Computed values

Task: estimate the r2SCAN result for Sr2Pd3Zn2 [C2/m, monoclinic].
Answer: quadrupole coupling size (Zn) 19.7 MHz and highest NQR line (Zn) 5.77 MHz

Q: What does r2SCAN give for Cu2NiSi [P4/mmm, tetragonal]?
A: The quadrupole coupling size (Ni) is 21.7 MHz, the highest NQR line (Ni) is 10.9 MHz, the field gradient Vzz (Si) is 1.20 ×10²¹ V/m² and the field gradient's asymmetry (Si) is 0.00.

Q: What does r2SCAN give for Ca2Pt6GeP [Pmmn, orthorhombic]?
A: The quadrupole coupling size (Ge) is 31.8 MHz, the highest NQR line (Ge) is 5.26 MHz, the field gradient Vzz (P) is -0.63 ×10²¹ V/m² and the field gradient's asymmetry (P) is 0.87.

Task: estimate the r²SCAN+rVV10 result for C12H14Cl2N2Pd [P-1, triclinic].
Answer: quadrupole coupling size (Cl) 36.9 MHz and highest NQR line (Cl) 18.5 MHz